DFT results

formula	symmetry	system	theory	remark	result
MgCd5S4Te2	Cm	-	HSE06 hybrid DFT	-	calculated widest DOS gap near the Fermi level EF 1.664 eV; calculated E_LUMO − E_HOMO 1.664 eV
Ti-Ta-Ru-Al compound TiTa2Ru4Al	P4/mmm, #123	(1 1 0) surface, 4.4 Å thick film	HSE06 hybrid DFT	-	DOS near EF (about ±0.2 eV) 0.479 states/eV per atom
Y6GaAs2 (yttrium gallium arsenide)	-	(10-10) thin film, ~14 Å thick, indexed on the ordered crystal's axes, outermost Y replaced by Sc	DFT (PBEsol)	-	mean distance to the closest neighbouring atom 2.893 angstrom; geometric thickness (center to center of the outermost atoms) 11.38 angstrom; nearest-neighbour separation between a substitutional atom and the host film 2.743 angstrom
GdTaO4	P2/c	Ge substituting for Ta, 1 in 4	r2SCAN meta-GGA	-	calculated widest DOS gap near the Fermi level EF 4.114 eV; calculated E_LUMO − E_HOMO 0.000 eV
SrNi2Si2	I4/mmm	(101) surface, 3.7 Å film	HSE06 hybrid DFT	-	work function φ 4.49 eV
GaInSSe	Cm, #8	free-standing 2D crystal, layer number N = 1	r²SCAN+D3(BJ)	-	directionally averaged hole effective mass (harmonic mean) 0.661 m_e
Ti6Sn2O	P-3m1	-	DFT-LDA	doubtful: it includes the strain energy of another functional's geometry	formation energy -1.02 eV per atom
Ca2GaSi (calcium gallium silicide)	Amm2, #38	(1 1 0) surface, 8.9 Å thick film	MS-B86bl	-	DOS near EF (about ±0.2 eV) 0.503 states/eV per atom